First-principles data

BPSG with an atomic ratio B:P:Si = 3:2:14 (modeled as Si28B6P4O75), reaction B-O + H2O → B-OH + H-O of one molecule with one B-O bond, lowest value found among bonds of this type | r²SCAN+rVV10 (remark: this method missed its lab check on reaction energies; the glass is a bond-switching model) | ΔE_rxn (vs. free molecule + empty glass, negative = favourable) -0.92 eV
H-terminated Si(100)-(2×1), one H per surface dimer atom, reaction RuCpEt(CO)2 → Ru(C5H5)Et(CO)* + CO (RuCpEt(CO)2 = dicarbonyl(cyclopentadienyl)(ethyl)ruthenium), 1.18 nm² surface unit cell | HSE06-D3(BJ)//r²SCAN+rVV10 (remark: not checked against measurements) | E(adsorbed products) − E(separated reactants) -0.02 eV | reaction energy to the fully separated products, referenced to the separated reactants 0.16 eV | byproduct desorption energy, E_des 0.18 eV
reaction MoH(EtCp)2* → MoH(EtCp)* + (EtCp)* on Mo(110) | RPBE//rev-vdW-DF2 (remark: this method puts whole depositions too far uphill) | reaction energy for separately adsorbed reactants and products -0.08 eV
dried a-SiO2 substrate with strained Si exposed at the surface and free OH at 1.4 groups/nm², reaction SiCl4 → SiCl3* + Cl* (opening one of the surface's Si-O bonds), 1.45 nm² surface unit cell | ωB97M-V//r²SCAN+rVV10 (remark: not checked against measurements; one patch of a glass that a learned potential made; the slab has a lower form) | E(adsorbed products) − E(separated reactants) -1.44 eV
the reaction Co(CH3N(CH2)CH2CH2N(CH3)CH3)* → Co* + CH3N(CH2)CH2CH2N(CH3)CH3* on Co/Si-terminated CoSi(100) | optB88-vdW//rev-vdW-DF2 (remark: this method puts whole depositions too far uphill) | reaction energy for separately adsorbed reactants and products 0.75 eV
clean W(110) surface, reaction HfCl4 → HfCl4* (between the inhibitors) at a full inhibitor layer of butyl(dimethylamino)dimethylsilane (bound by SiMe2(nBu)(NMe2) → SiC8H20N* + ½ H2; 2.0 per nm²), less one molecule per cell,, 1.48 nm² surface unit cell | optB88-vdW//r²SCAN+rVV10 (remark: not checked against measurements) | E(adsorbed products) − E(separated reactants) -2.54 eV
splitting of CH3NCH2* into CH3N* + CH2* on the mixed nickel/silicon-terminated NiSi(111) surface | r²SCAN+rVV10//rev-vdW-DF2 (remark: not checked against measurements) | reaction energy for separately adsorbed reactants and products -0.36 eV
fluorinated silicate glass (SiOF) containing 7 at.% F (Si36F8O68 cell), reaction Si-F + NH3 → Si-NH2 + HF of one molecule with one Si-F bond, one 1.58 Å bond sampled as typical, leaving F initially bonded to 1 Si, attacked Si lying 1.58 Å from its F neighbour and 1.60, 1.61 and 1.61 Å from its three O neighbours | r²SCAN+rVV10 (remark: this method missed its lab check on reaction energies; the glass is a bond-switching model) | reaction energy (relative to the gas-phase molecule and pristine glass, by-product in the gas phase, negative if exothermic) 0.78 eV
reaction Ir(Me-amd)(CO)2* + O* → Ir(CO)2* + CH3NC(CH3)(O)NCH3* on Ir(111), Me-amd: N,N'-dimethylacetamidinate | rev-vdW-DF2 (remark: this method puts whole depositions too far uphill) | reaction energy for separately adsorbed reactants and products 0.79 eV
reaction Ir(cyclo[CCHCHCHCH])(CO)2* → Ir(CO)2* + cyclo[CCHCHCHCH]* on Si-terminated IrSi(011) (axes b < a < c) | optB88-vdW//rev-vdW-DF2 (remark: this method puts whole depositions too far uphill) | reaction energy for separately adsorbed reactants and products -0.27 eV
B2* cracking to 2 atomic B* on a RhAl(110) slab with an Al/Rh mixed termination | rev-vdW-DF2 (remark: not checked against measurements) | reaction energy for separately adsorbed reactants and products -0.50 eV
a-Al2O3 with an OH site density of 7.2 sites/nm², reaction O-H* + CoCp2 → O-Co(C5H5)* + CpH (CoCp2 = bis(cyclopentadienyl)cobalt), 1.11 nm² surface unit cell | r²SCAN+rVV10 (remark: not checked against measurements; one patch of a glass that a learned potential made; the slab has a lower form) | E(adsorbed products) − E(separated reactants) -0.05 eV